Computed values

| Compound | Symmetry | System | Theory | Result | lab value |
|---|---|---|---|---|---|
| Mo2NiCuAl4 | Amm2 | - | r2SCAN meta-GGA | density 6.392 g/cm³; average nearest-neighbor distance 2.618 Å; lattice parameter a 4.369 Å; lattice parameter b 5.618 Å; unit cell dimension c 8.933 Å; average distance from the Mo site to its 14 nearest neighbors 2.803 Å | - |
| NbMoTe4 | Amm2 | - | r2SCAN+rVV10 | density 7.312 g/cm³; average nearest-neighbor distance 2.740 Å; lattice parameter a 3.657 Å; lattice parameter b 13.88 Å; unit cell dimension c 6.255 Å; average distance from the Nb site to its 6 nearest neighbors 2.786 Å | - |
| TiReSe2Te2 | C2/m, No. 12 | - | r2SCAN+D3(BJ) | density 7.697 g/cm³; average nearest-neighbor distance 2.570 Å; lattice parameter a 27.34 Å; lattice parameter b 3.447 Å; unit cell dimension c 6.061 Å; angle β between the conventional lattice vectors a and c 102.1 deg | - |
| Mn3Al3SiGe2 | Aem2, No. 39 | - | HSE06 hybrid DFT | density 6.279 g/cm³; average nearest-neighbor distance 2.450 Å; lattice parameter a 12.93 Å; lattice parameter b 4.307 Å; unit cell dimension c 7.964 Å | - |
| Mg3PN3 | P63/mmc | - | DFT (PBEsol) | density 2.659 g/cm³; average nearest-neighbor distance 1.872 Å; lattice parameter a 3.525 Å; unit cell dimension c 16.94 Å; average distance from the P site to its 2 nearest neighbors 1.640 Å | - |
| Hg2Mg3S4Se | I-4m2, No. 119 | - | DFT (PBEsol) | density 4.648 g/cm³; average nearest-neighbor distance 2.481 Å; lattice parameter a 4.131 Å; unit cell dimension c 28.52 Å; average distance from the Mg site to its 4 nearest neighbors 2.487 Å | - |
| Zr2WS2Se4 | P3m1 | - | r2SCAN+rVV10 | density 6.014 g/cm³; average nearest-neighbor distance 2.586 Å; lattice parameter a 3.619 Å; unit cell dimension c 18.17 Å; average distance from the W site to its 6 nearest neighbors 2.536 Å | - |
| gallium nitride (GaN) | R3m, No. 160 | - | r2SCAN meta-GGA | density 6.080 g/cm³; average nearest-neighbor distance 1.950 Å; lattice parameter a 3.187 Å; unit cell dimension c 38.99 Å; average distance from the Ga site to its 4 nearest neighbors 1.951 Å | GaN (hexagonal, P63mc): density = 6.1 g/cm³ (293 K) |
| NaCa4Ta3O12 | Im-3m, No. 229 | - | HSE06 hybrid DFT | density 5.894 g/cm³; average nearest-neighbor distance 2.123 Å; lattice parameter a 8.027 Å; average distance from the Ca site to its 12 nearest neighbors 2.840 Å | - |
| NbAg2 | Immm | - | r2SCAN meta-GGA | density 9.936 g/cm³; average nearest-neighbor distance 2.756 Å; lattice parameter a 2.756 Å; lattice parameter b 4.377 Å; unit cell dimension c 8.550 Å; average distance from the Ag site to its 12 nearest neighbors 2.903 Å | - |
| Pt3Rh2Al | Cmmm, No. 65 | - | DFT (PBEsol) | density 15.89 g/cm³; average nearest-neighbor distance 2.662 Å; lattice parameter a 3.841 Å; lattice parameter b 11.60 Å; unit cell dimension c 7.675 Å; average distance from the Rh site to its 12 nearest neighbors 2.728 Å | - |
| TiW5 | C2/m, No. 12 | - | r2SCAN meta-GGA | density 16.91 g/cm³; average nearest-neighbor distance 2.724 Å; lattice parameter a 10.03 Å; lattice parameter b 3.161 Å; unit cell dimension c 6.320 Å; angle β between the conventional lattice vectors a and c 108.5 deg | - |
| BaSrMg2Ag2 | Cmmm, No. 65 | - | r2SCAN meta-GGA | density 4.506 g/cm³; average nearest-neighbor distance 3.083 Å; lattice parameter a 6.593 Å; lattice parameter b 16.45 Å; unit cell dimension c 6.651 Å | - |
| Sc2Se | P-3m1, No. 164 | - | r2SCAN+rVV10 | density 4.143 g/cm³; average nearest-neighbor distance 2.815 Å; lattice parameter a 3.633 Å; unit cell dimension c 17.77 Å; average distance from the Sc site to the atoms in its nearest-neighbour shell 2.925 Å | - |
| NbMoCu2Al4 | C2, No. 5 | - | r2SCAN meta-GGA | density 6.036 g/cm³; average nearest-neighbor distance 2.571 Å; lattice parameter a 5.194 Å; lattice parameter b 15.59 Å; unit cell dimension c 8.643 Å; angle β between the conventional lattice vectors a and c 90.01 deg | - |
| AuSi2 | Pbca | - | r2SCAN meta-GGA | density 8.023 g/cm³; average nearest-neighbor distance 2.392 Å; lattice parameter a 6.187 Å; lattice parameter b 6.223 Å; unit cell dimension c 10.88 Å; average distance from the Si site to its 4 nearest neighbors 2.472 Å | - |
| Mg5S4Te | I-4, No. 82 | - | HSE06 hybrid DFT | density 2.561 g/cm³; average nearest-neighbor distance 2.484 Å; lattice parameter a 9.169 Å; unit cell dimension c 5.821 Å; average distance from the Mg site to its 4 nearest neighbors 2.520 Å | - |
| KSbSe2 | P4/mbm, No. 127 | - | r2SCAN meta-GGA | density 4.486 g/cm³; average nearest-neighbor distance 2.925 Å; lattice parameter a 7.870 Å; unit cell dimension c 3.811 Å; average distance from the Sb site to its 4 nearest neighbors 2.744 Å | - |
| scheelite-type calcium molybdate | I41/a, No. 88 | - | rVV10 | density 4.190 g/cm³; average nearest-neighbor distance 1.907 Å; lattice parameter a 5.258 Å; unit cell dimension c 11.47 Å; average distance from the Ca site to its 4 nearest neighbors 2.452 Å | density = 4.25 g/cm³, a = 5.223, c = 11.43 Å (scheelite type) |
| MgZnSc4Se8 | F-43m | -0.5% biaxial strain in the (001) plane | r2SCAN meta-GGA | density 4.402 g/cm³; average nearest-neighbor distance 2.562 Å; shortest bond length from Se to its first coordination sphere 2.485 Å; maximum first-shell Se–neighbour separation r_max 2.727 Å; strain perpendicular to the (001) plane 0.593 % | - |
| C3H6Te | P21/c | - | r2SCAN+D3(BJ) | density 2.543 g/cm³; average nearest-neighbor distance 1.183 Å; lattice parameter a 10.38 Å; lattice parameter b 3.837 Å; unit cell dimension c 11.71 Å; angle β between the conventional lattice vectors a and c 108.3 deg | - |
| Cd3ZnO4 | Cmmm | - | r2SCAN meta-GGA | density 7.822 g/cm³; average nearest-neighbor distance 2.228 Å; lattice parameter a 6.552 Å; lattice parameter b 9.201 Å; unit cell dimension c 3.286 Å; average distance from the Zn site to its 6 nearest neighbors 2.225 Å | - |
| Co6Ag2FeNi | Amm2, No. 38 | - | DFT (PBEsol) | density 9.472 g/cm³; average nearest-neighbor distance 2.454 Å; lattice parameter a 3.991 Å; lattice parameter b 2.570 Å; unit cell dimension c 23.38 Å; average distance from the Ag site to its 12 nearest neighbors 2.798 Å | - |
| TaSi5C6 | P-4m2, No. 115 | - | r2SCAN meta-GGA | density 4.953 g/cm³; average nearest-neighbor distance 1.911 Å; lattice parameter a 3.124 Å; unit cell dimension c 13.52 Å; average distance from the Ta site to its 4 nearest neighbors 2.066 Å | - |